gaseous ZrCp(NMe2)2, name: (cyclopentadienyl)bis(dimethylamido)zirconium
functional: G0W0@ωB97X-D3(BJ)//ωB97X-D3(BJ)
remark: not checked against measurements
ionisation energy of occupied level 25, counted from the highest, degenerate levels grouped: 35.4 eV

gaseous Si(OH)(OtBu)2, name: bis(tert-butoxo)(hydroxo)silicon
functional: G0W0@ωB97X-D3(BJ)//ωB97X-D3(BJ)
remark: not checked against measurements
ionisation energy of occupied level 25, counted from the highest, degenerate levels grouped: 31.3 eV

gaseous WF6(thf), name: hexafluoro(tetrahydrofuran)tungsten
functional: G0W0@ωB97X-D3(BJ)//ωB97X-D3(BJ)
remark: not checked against measurements
ionisation energy of occupied level 25, counted from the highest, degenerate levels grouped: 25.0 eV
ionisation energy of occupied level 26, counted from the highest, degenerate levels grouped: 26.1 eV
ionisation energy of occupied level 27, counted from the highest, degenerate levels grouped: 33.3 eV
ionisation energy of occupied level 28, counted from the highest, degenerate levels grouped: 36.1 eV
ionisation energy of occupied level 29, counted from the highest, degenerate levels grouped: 37.1 eV